Formula & Symmetry & System & Theory & Remark & Surface energy γ [J/m^2] \\
\hline
(001)-oriented rock-salt MgS surface & #225 & film thickness 13.1 Å & LDA (VWN) & doubtful: it includes the strain energy of another functional's geometry & 0.6 \\
CsInI2 & P-3m1 & (10-10) surface, 17.9 Å film & DFT-r2SCAN & doubtful: it includes the strain energy of another functional's geometry & 0.1 \\